Calculated properties

a zero-bias junction of FE Hf₀.₅Zr₀.₅O₂(001) (Pca2_1) with O-terminated IrO₂(100) on both sides (8 cation planes thick, ordered alloy, rutile IrO2 strained to fit the film, abrupt single-domain model, polarization counted from cubic fluorite, with 1 O removed for each outermost cation at its top interface, polarized toward the top interface) was studied in PBEsol with a finer k-mesh on r2SCAN+rVV10 geometries (remark: not checked against measurements; some inner layers became tetragonal or distorted; an electrode reconstructed; the reference film became distorted at an interface; includes any change in the interface's reconstruction), where its energy change from the stoichiometric interface (relative to O2 at 0 K, uncorrected) equals 3.46 eV per O removed.
a zero-bias junction of FE Hf₀.₅Zr₀.₅O₂(001) (Pca2_1) with O-terminated RuO₂(100) on both sides (8 cation planes thick, ordered alloy, rutile RuO2 strained to fit the film, abrupt single-domain model, polarization counted from cubic fluorite, with 1/2 O removed for each outermost cation at its top interface, polarized away from the top interface) was studied in r2SCAN+rVV10 (remark: not checked against measurements; an energy is sensitive to spin; the reference film became distorted at an interface; includes any change in the interface's reconstruction), where its energy change from the stoichiometric interface (relative to O2 at 0 K, uncorrected) equals 2.24 eV per O removed.
Within LDA on r2SCAN+rVV10 geometries, a short-circuited Ru(0001)/ZrO₂(111)/Ru(0001) capacitor with a polar Pca2_1 film (6 cation planes thick, hcp Ru strained to fit the film, abrupt single-domain model, polarization counted from cubic fluorite, with 1/2 O removed for each outermost cation at its top interface, polarized away from the top interface) (remark: not checked against measurements; includes any change in the interface's reconstruction) is found to have an energy change from the stoichiometric interface (relative to O2 at 0 K, uncorrected) of 4.05 eV per O removed.
Within RPBE on r2SCAN+rVV10 geometries, a shorted capacitor of polar (Pca21) Hf0.5Zr0.5O2 (001) between Ta-ended TaN(111) electrodes (8 cation planes thick, ordered alloy, rock-salt TaN strained to fit the film, abrupt single-domain model, polarization counted from cubic fluorite, with 1/2 O removed for each outermost cation at its top interface, polarized away from the top interface) (remark: not checked against measurements; an electrode reconstructed; an electrode reconstructed in the reference capacitor; includes any change in the interface's reconstruction) is found to have an energy change from the stoichiometric interface (relative to O2 at 0 K, uncorrected) of 4.31 eV per O removed.
an MFM capacitor at 0 V (ferroelectric: Pca21 Hf₀.₅Zr₀.₅O₂ (111), both electrodes: Pt (111)) (6 cation planes thick, ordered alloy, fcc Pt strained to fit the film, abrupt single-domain model, polarization counted from cubic fluorite, with 1 O removed for each outermost cation at its top interface, polarized away from the top interface) was studied in LDA on r2SCAN+rVV10 geometries (remark: not checked against measurements; an electrode reconstructed in the reference capacitor; includes any change in the interface's reconstruction), where its energy change from the stoichiometric interface (relative to O2 at 0 K, uncorrected) equals 3.24 eV per O removed.
Within LDA on r2SCAN+rVV10 geometries, a zero-bias junction of FE ZrO₂(001) (Pca2_1) with Ti-terminated TiN(111) on both sides (8 cation planes thick, rock-salt TiN strained to fit the film, abrupt single-domain model, polarization counted from cubic fluorite, with 1/2 O removed for each outermost cation at its top interface, polarized away from the top interface) (remark: not checked against measurements; includes any change in the interface's reconstruction) is found to have an energy change from the stoichiometric interface (relative to O2 at 0 K, uncorrected) of 5.63 eV per O removed.